Computed values

Calculations on a thin film exposing the (100) face of YTi2Ir2 (≈8-Å-thick layer with the outermost Ir substituted by Pt, indices in the ordered crystal's lattice basis) with PBEsol yield a magnetic moment per atom of 0.12 μB/atom.
Calculations on the (010) surface of Ag2Te3 [Immm] (8.7 Å film) with HSE06 yield a calculated band gap of 0.00 eV.
Calculations on a gold dopant on a palladium site (Au_Pd) (next to 4 Hf and 8 Pd) in ScHfPd6 [P4/mmm, No. 123] (1 out of 24) with MACE-MPA-0 (machine-learned potential) yield a substitutional energy of 0.44 eV.
Calculations on the (0 1 0) facet of CuP4 [P21/c, No. 14] (slab thickness = 4.8 Å) with v2-sregTM yield a calculated band gap of 0.00 eV.
Calculations on the (101) surface of La3Ag2Zn [P4/mmm] (10.6 Å film) with LDA (remark: doubtful: it includes the strain energy of another functional's geometry) yield an E_surf of 1.13 J m⁻².
Calculations on Ta2NbMo8 [C2/m, No. 12] with PBEsol yield a θ_D^el of 409.9 K.
With r2SCAN-L, we obtain for the (1 0 0) facet of Mg2IrZn2 [C2/c, No. 15] (slab thickness = 9.1 Å) (remark: doubtful: it includes the strain energy of another functional's geometry) an E_surf of 0.96 J m⁻².
With r²SCAN, we obtain for the (10-10) facet of PtCu4Ga [P-3m1, No. 164] (slab thickness = 7.2 Å) an E_surf of 1.15 J m⁻².
Calculations on a neutral magnesium-site vacancy (v_Mg) (site 1 of 2) in Mg2ScVO6 [R3, No. 146] (40-atom host supercell) with PBEsol yield a total spin magnetic moment of the cell of 2.001 μ_B and a maximum site-projected spin moment of 0.464 μ_B.
With r2SCAN+rVV10, we obtain for an aluminum dopant on an indium site (Al_In) in Ag7In [Fm-3m, No. 225] (1 out of 4) (remark: doubtful: it includes the strain energy of another functional's geometry) a substitutional energy of 0.09 eV.
With r²SCAN, we obtain for the (11-20) facet of In2Al2P3As [P3m1, No. 156] (slab thickness = 8.1 Å) a VBM depth below vacuum of 5.75 eV.
Calculations on a neutral arsenic-site vacancy (V_As) in CoNiAs [Pnma, No. 62] (24-atom host supercell) with r²SCAN yield a D(E) averaged from about 0.4 eV below to about 0.4 eV above E_F of 0.642 states/eV per atom, a spin polarization around the Fermi energy of -20.16 %, a total spin magnetic moment of the cell of 4.347 μ_B and a maximum site-projected spin moment of 1.585 μ_B.
With HSE06, we obtain for a (11-20) film of Hf3TiP4 (about 7 Å thick, with As for the outermost P) a calculated band gap of 0.00 eV.
With rev-vdW-DF2, we obtain for Hf3Cu [P4/mmm] a D(E) averaged from about 0.2 eV below to about 0.2 eV above E_F of 0.839 states/eV per atom and an average Fermi velocity of 2.678 10⁵ m/s.
Calculations on CaPd2GaGe [P4/nmm, No. 129] with PBEsol yield a lowest optical phonon frequency at Γ (imaginary shown as negative) of 55.98 cm⁻¹.
Calculations on the (0 1 0) facet of Ta2Nb7 [C2/m, No. 12] (slab thickness = 7.0 Å) with HSE06 yield a D(E) averaged from about 0.2 eV below to about 0.2 eV above E_F of 0.916 states/eV per atom.
Calculations on the (001) surface of perovskite YGaO3 [Pnma] (7.9 Å film) with HSE03+SOC yield a calculated E_g^dir of 4.116 eV.
With BEEF-vdW, we obtain for the (10-10) facet of PdNiSn2 [P-3m1, No. 164] (slab thickness = 6.9 Å) a work function φ of 4.38 eV.
Calculations on a bismuth dopant on a strontium site (Bi_Sr) in strontium peroxide [Cmcm, No. 63] (1 out of 12) with B3PW91 yield a calculated width of the largest electronic gap close to E_F of 2.022 eV, a calculated energy gap between occupied and unoccupied states of 2.022 eV, a total spin magnetic moment of the cell of 1 μ_B and a maximum site-projected spin moment of 0.343 μ_B.
With MACE-MPA-0 (machine-learned potential), we obtain for the (100) surface of SrIn5 [Cmmm] (7.0 Å film) an E_surf of 0.43 J m⁻².
Calculations on Ru substituting for Se (site 1 of 2) in ε-InSe [P-6m2] (1 in 16) with HSE06 (remark: doubtful: it includes the strain energy of another functional's geometry) yield a substitutional energy of 4.27 eV.
Calculations on a lithium dopant on a palladium site (Li_Pd) (next to 6 Ge, 2 Ni and 2 Pt) in PtPd2Ni5Ge8 [Pm, No. 6] (1 out of 4) with HSE06 yield a D(E) averaged from about 0.4 eV below to about 0.4 eV above E_F of 0.235 states/eV per atom.
Calculations on CsAgSnCl6 [P312, No. 149] with r²SCAN yield a bulk modulus K of 14 GPa.
Calculations on a sulfur dopant on a selenium site (S_Se) (site 1 of 4) in tantalum diselenide [P-6m2, No. 187] (1 out of 24) with r2SCAN+D3(BJ) yield a unit-cell parameter a of 3.442 Å, a c-axis length of 25.62 Å, a doped-site bond distance d_avg, averaged over the 3 nearest neighbours of 2.465 Å and a lattice volume change on a per-atom basis of -0.399 %.